DFT results

DFT-LDA run on MnFe4PtNi2(010) surface (Cm), 5.4 Å film finished: work function = 4.12 eV
AM05 run on In2Ga2STe3(11-20) surface (R3m), 10.4 Å film (remark: doubtful: it includes the strain energy of another functional's geometry) finished: surface energy = 0.24 J/m2
hybrid DFT (HSE06) run on Pd2Ni6N (Fm-3m) finished: calculated band gap = 0.00 eV
HSE06+D3 run on strontium iodide (R-3m), freestanding sheet, 2 layers finished: calculated smallest direct gap = 5.338 eV, hole mass (harmonic mean over directions) = 3.665 m_e
DFT (PBEsol) run on Ag2GeS3 (Imm2), (100) surface, 5.7 Å film finished: ionization energy = 5.33 eV
DFT (PBEsol) run on SrH4N2(001) surface (I4_1/amd), 13.6 Å film finished: electron affinity = 1.88 eV
DFT (r2SCAN) run on Ti6WIr5 (Cmmm), neutral iridium vacancy defect (site 1 of 3), 36-atom cell, from the pure elements finished: defect formation energy = 2.08 eV
DFT (r2SCAN) run on RbMnVCl6(11-20) surface (P312), 6.3 Å film finished: mean distance to the nearest neighbour = 2.397 Å, distance between the film's outermost nuclei = 6.194 Å, shortest distance between two atoms = 2.208 Å
PET-OMAD-S (machine-learned potential) run on BaPtN (P42/mmc), Au substituting for Pt, 1 in 8 finished: substitution energy = 1.08 eV
hybrid DFT (HSE06) run on FeIr2Rh, slab cut parallel to the (100) plane, about 8 Å thick ({110} on the underlying tetragonal axes), with Cr for the outermost Fe finished: net moment = 0.76 μB/atom
DFT (PBEsol) run on Co11Pd3 (P3m1), nickel on the palladium site (site 3 of 3), 16.7% Ni finished: density of states within about 0.4 eV of the Fermi level = 0.947 states/eV per atom, spin polarisation near the Fermi level = -54.74 %, net spin moment of the cell = 38.42 μB, largest spin moment on one atom = 1.785 μB
DFT (r2SCAN) run on Ga2Al3As4Sb (Imm2), neutral aluminum vacancy defect (site 3 of 3), 30-atom cell finished: mean outward shift of the defect site's first shell of neighbours = -0.068 Å, largest shift of a host atom = 0.110 Å
DFT (r2SCAN) run on DyCu4In (F-43m), Cd substituting for In, 1 in 4 (remark: doubtful: the cells may be in different spin or electronic states, so their differences needn't come from the stated change) finished: density of states within about 0.4 eV of the Fermi level = 0.896 states/eV per atom, spin polarisation near the Fermi level = -63.69 %, net spin moment of the cell = 19.36 μB, largest spin moment on one atom = 4.724 μB
DFT (r2SCAN) run on W2PtAl3 (R-3m) finished: calculated band gap = 0.00 eV
hybrid DFT (HSE06) run on Pd2P(311) surface (Fm-3m), 8.5 Å film finished: work function = 4.85 eV
optB88-vdW run on Sn2Se3Te (Pm), freestanding sheet, 1 layer (remark: doubtful) finished: electron affinity = 5.63 eV
DFT (r2SCAN) run on NiPt7Sn8 (P-3m1) finished: density = 12.37 g/cm³, mean distance to the nearest neighbour = 2.696 Å, lattice constant a = 8.226 Å, lattice constant c = 5.439 Å, mean distance from Pt to its 8 nearest neighbours = 2.740 Å, mean distance from Ni to its 8 nearest neighbours = 2.680 Å
DFT (r2SCAN) run on dimanganese boride(100) surface (I4/mcm), 5.0 Å film (remark: doubtful) finished: work function = 3.47 eV
optPBE-vdW run on TiPt2Se3Te3 (P3m1), bromine on the tellurium site (site 3 of 3), 1 in 12 finished: density of states within about 0.4 eV of the Fermi level = 0.490 states/eV per atom, spin polarisation near the Fermi level = 21.76 %, net spin moment of the cell = 1.448 μB, largest spin moment on one atom = 0.379 μB
DFT (PBEsol) run on ScIn2GaN4 (Cm), magnesium on the scandium site, 1 in 4 finished: substitution energy = 3.09 eV
r2SCAN+rVV10 run on LuSi2NbO8 (I-4), neutral Nb vacancy, 48-atom cell finished: net spin moment of the cell = 5 μB, largest spin moment on one atom = 0.456 μB
hybrid DFT (HSE06) run on MgCd3Zn2Te3Se3 (Cm) finished: energy of mixing from MgCd3Zn2Se6 and MgCd3Zn2Te6 in the Cm structure = 14.74 meV/atom
PET-OMat-S (machine-learned potential) run on MgIn2As2 (P6_3/mmc) finished: shear modulus (Hill average) = 20.19 GPa, Young's modulus (Hill average) = 52.80 GPa, elastic constant C11 = 76.05 GPa, elastic constant C12 = 27.26 GPa, elastic constant C13 = 29.79 GPa, elastic constant C33 = 87.04 GPa
MS-B86bl run on Y2HfP3 (P-3m1), titanium on the yttrium site, 1 in 8 finished: density of states within about 0.4 eV of the Fermi level = 0.301 states/eV per atom
hybrid DFT (HSE06) run on LuPdAl (P-62m), (10-10) surface, 12.4 Å film (remark: doubtful: it includes the strain energy of another functional's geometry) finished: surface energy = 1.61 J/m2
DFT (PBEsol) run on NbMo8 (I4/mmm), (110) surface, 20.0 Å film finished: work function = 4.65 eV
PET-MAD-S 1.6 (machine-learned potential) run on ScGaAl (Pnma) finished: lowest optical phonon at the zone centre (negative if imaginary) = 90.35 cm⁻¹
PET-OMAD-S+D3(BJ) (machine-learned potential) run on MgHgPbSiP4 (I-4) finished: volume = 22.7 Å³/atom
hybrid DFT (HSE06) run on Fe3B2 (P4/mbm), (101) surface, 3.8 Å film (remark: doubtful: it includes the strain energy of another functional's geometry) finished: surface energy = 2.85 J/m2
DFT (PBEsol) run on La2Ir2Ni (C2/m), neutral iridium vacancy defect, 30-atom cell, from the pure elements finished: defect formation energy = 1.79 eV
hybrid DFT (HSE06) run on La3Al2 (P4/mbm) finished: bulk modulus = 44 GPa
vdW-DF-cx run on rock-salt strontium oxide, hafnium on the strontium site, 1 in 16 (remark: doubtful) finished: net spin moment of the cell = 0.477 μB, largest spin moment on one atom = 0.042 μB